Calculated properties

orthorhombic W3TaRh2 (Fmm2)
functional: PET-MAD-S 1.6 (machine-learned potential)
isotropic shear modulus μ (Hill approximation): 80.66 GPa
VRH-averaged elastic modulus E: 219.4 GPa
VRH Poisson's ratio: 0.360
aggregate compressional wave velocity VP: 4.775 km/s
transverse sound velocity vt of the polycrystalline aggregate: 2.234 km/s
Debye characteristic temperature from elastic data: 296.7 K

tetragonal ZrSnO4 (I4_1md)
functional: PET-OMAD-S (machine-learned potential)
volume: 12.5 A^3/atom

hexagonal NaRh3B (P6/mmm), lattice parameters set to NaPt3B values
functional: DFT-PBEsol
density of states within about 0.2 eV of the Fermi energy: 1.087 states/eV per atom

Cs2KInCl6 (R-3)
functional: hybrid DFT (HSE06)
volume: 33.8 A^3/atom